MgScRhPd (space group F-43m), (110) surface, 6.7 Å film by vdW-DF3-opt1 → average DOS within approximately ±0.2 eV of the Fermi level 0.507 states/eV per atom
Zr2VN3(010) surface (space group Immm), 4.5-Å-thick slab by DFT-PBEsol → average DOS within approximately ±0.2 eV of the Fermi level 0.519 states/eV per atom, spin polarisation in the vicinity of the Fermi level 22.81 %, highest spin moment of any atom 0.987 μB